Calculated properties

| formula | case | theory | remark | result |
|---|---|---|---|---|
| V_O filled by two H in amorphous In-Ga-O, In:Ga = 3:1 | average over sites | HSE06 (relaxed in HSE06) + transition-state theory with r2SCAN prefactors | a learned potential made the glass; not checked against measurements; in r2SCAN it would probably ionise first at some sites | log₁₀ Γ (Γ in s⁻¹), minimum-barrier H hop between metal sites, charge 0, T = 100 °C 2.8; log₁₀ Γ (Γ in s⁻¹), minimum-barrier H hop between metal sites, charge 0, T = 250 °C 5.8; log₁₀ Γ (Γ in s⁻¹), minimum-barrier H hop between metal sites, charge 0, T = 400 °C 7.5 |
| interstitial H in amorphous In-Zn oxide (In:Zn = 1:2) | mean over sites | HISS + transition-state theory with r2SCAN prefactors | a learned potential made the glass; not checked against measurements; in r2SCAN it would probably ionise first at some sites; a larger cell would probably lower r2SCAN's barrier at some sites | log₁₀ Γ (Γ in s⁻¹), minimum-barrier H hop between metal sites, charge -1, T = 100 °C 2.8; log₁₀ Γ (Γ in s⁻¹), minimum-barrier H hop between metal sites, charge -1, T = 250 °C 5.8; log₁₀ Γ (Γ in s⁻¹), minimum-barrier H hop between metal sites, charge -1, T = 400 °C 7.4 |
| O vacancy with two H inside, in amorphous InGaZnO (cation ratio In:Ga:Zn = 1:3:2) | average over sites | HSE06 (relaxed in HSE06) + transition-state theory with r2SCAN prefactors | a learned potential made the glass; not checked against measurements | lg of the lowest-barrier 2 metal–H → metal–H + hydroxyl rate in s⁻¹, 0 charge state, 100 °C -4.8; lg of the lowest-barrier 2 metal–H → metal–H + hydroxyl rate in s⁻¹, 0 charge state, 250 °C 0.5; lg of the lowest-barrier 2 metal–H → metal–H + hydroxyl rate in s⁻¹, 0 charge state, 400 °C 3.5 |
| single H$_2$ molecule in an interstitial position in amorphous 5:1 Ga-Zn oxide | sites beside voids, averaged | HSE06 (relaxed in HSE06) + transition-state theory with r2SCAN prefactors | a learned potential made the glass; not checked against measurements | common logarithm of the H$_2$ jump rate over the lowest barrier, per second, 100 °C, charge state 0 -0.3; common logarithm of the H$_2$ jump rate over the lowest barrier, per second, 250 °C, charge state 0 3.3; common logarithm of the H$_2$ jump rate over the lowest barrier, per second, 400 °C, charge state 0 5.3 |
| an O vacancy in amorphous In-Ga-Zn oxide (In:Ga:Zn = 1:4:1) | mean over sites | HISS + transition-state theory with r2SCAN prefactors | a learned potential made the glass; not checked against measurements; in r2SCAN it would probably ionise first at most sites; a larger cell would probably lower r2SCAN's barrier at most sites | common logarithm of the vacancy jump frequency in s⁻¹ over the lowest barrier, charge state 0, at 100 °C -17.8; common logarithm of the vacancy jump frequency in s⁻¹ over the lowest barrier, charge state 0, at 250 °C -8.7; common logarithm of the vacancy jump frequency in s⁻¹ over the lowest barrier, charge state 0, at 400 °C -3.6 |
| O vacancy occupied by a single H atom in amorphous In-Ga-Zn-O (In:Ga:Zn = 2:3:1) | average over sites | r2SCAN + transition-state theory | a learned potential made the glass; not checked against measurements; in r2SCAN it would probably ionise first at some sites | log10(k/s⁻¹) for the lowest-barrier M–H → hydroxyl conversion at 100 °C, q = +1 -2.4; log10(k/s⁻¹) for the lowest-barrier M–H → hydroxyl conversion at 250 °C, q = +1 1.9; log10(k/s⁻¹) for the lowest-barrier M–H → hydroxyl conversion at 400 °C, q = +1 4.5 |
| O vacancy holding one H in amorphous In-Zn oxide (In:Zn = 1:3) | average over sites | r2SCAN + transition-state theory | a learned potential made the glass; not checked against measurements; only 10 of 21 sites gave a value; in r2SCAN it would probably ionise first at some sites | log₁₀ Γ (Γ in s⁻¹), minimum-barrier H hop between metal sites, charge +1, T = 100 °C -3.8; log₁₀ Γ (Γ in s⁻¹), minimum-barrier H hop between metal sites, charge +1, T = 250 °C 1.2; log₁₀ Γ (Γ in s⁻¹), minimum-barrier H hop between metal sites, charge +1, T = 400 °C 4.0 |
| H interstitial in amorphous Ga-Zn-O (Ga:Zn = 1:5) | average over sites | DD-PBE0 + transition-state theory with r2SCAN prefactors | a learned potential made the glass; not checked against measurements; a larger cell would probably lower r2SCAN's barrier at most sites | log10(k/s⁻¹) for the lowest-barrier M–H → hydroxyl conversion at 100 °C, q = -1 -0.7; log10(k/s⁻¹) for the lowest-barrier M–H → hydroxyl conversion at 250 °C, q = -1 3.2; log10(k/s⁻¹) for the lowest-barrier M–H → hydroxyl conversion at 400 °C, q = -1 5.5 |